Simulation summary

With r²SCAN, we obtain for BaPd2InSn in P4/nmm an absorption of a small sphere in water (400 to 700 nm) of 34 μm²/μm³ and an absorption of a small sphere in water (700 to 1350 nm) of 5.6 μm²/μm³.

Calculations on Ag3Au2Zn9 in No. 12 with r²SCAN yield an absorption of a small sphere in water (400 to 700 nm) of 12 μm²/μm³ and an absorption of a small sphere in water (700 to 1350 nm) of 2.6 μm²/μm³.

With r²SCAN, we obtain for Zr6PtSi2 in No. 189 an absorption of a small sphere in water (400 to 700 nm) of 15 μm²/μm³ and an absorption of a small sphere in water (700 to 1350 nm) of 4.8 μm²/μm³.

Calculations on V2Mn3Si in No. 65 with r²SCAN yield an absorption of a small sphere in water (400 to 700 nm) of 10 μm²/μm³ and an absorption of a small sphere in water (700 to 1350 nm) of 4.4 μm²/μm³.

Calculations on Sc3Zr2NbN6 in No. 12 with r²SCAN yield an absorption of a small sphere in water (400 to 700 nm) of 43 μm²/μm³ and an absorption of a small sphere in water (700 to 1350 nm) of 4.6 μm²/μm³.

With r²SCAN, we obtain for Y7Rh2Te2 in No. 44 an absorption of a small sphere in water (400 to 700 nm) of 19 μm²/μm³ and an absorption of a small sphere in water (700 to 1350 nm) of 7.0 μm²/μm³.

Calculations on SrMn4F12 in No. 229 with r2SCAN+U yield an absorption of a small sphere in water (400 to 700 nm) of 2.3 μm²/μm³ and an absorption of a small sphere in water (700 to 1350 nm) of 42 μm²/μm³.

Calculations on Ta3Ru4Zn in P4/mmm with r²SCAN yield an absorption of a small sphere in water (400 to 700 nm) of 7.3 μm²/μm³ and an absorption of a small sphere in water (700 to 1350 nm) of 2.9 μm²/μm³.